Simulation summary

With r²SCAN+rVV10, we obtain for (tert-butylimido)tris(dimethylamido)tantalum adsorbed on pristine Mo(110) (1.12 nm² of surface per supercell) a shortest Ta–Mo distance between the molecule and the surface (Ta in the molecule, Mo in the surface) of 2.68 angstrom, a shortest N–Mo distance between the molecule and the surface (N in the molecule, Mo in the surface) of 2.04 angstrom, a percentage elongation of the most stretched Ta-N bond of the adsorbate of 15 % and a Q_Bader(adsorbate) of -0.97 e.